Calculated properties

crystal & space group & method & remark & result \\
\hline
Zn2HfO4 & Fd-3m & vdW-DF3-opt2 & doubtful & m_h* (harmonic average over directions) 1.681 m_e \\
Be2CdHgSe4 & I-4 & DFT-PBEsol & - & m_h* (harmonic average over directions) 0.326 m_e; Voigt–Reuss–Hill shear modulus 28.86 GPa; Young's modulus (Voigt–Reuss–Hill average) 75.27 GPa; elastic tensor component C11 94.33 GPa; elastic tensor component C12 53.47 GPa \\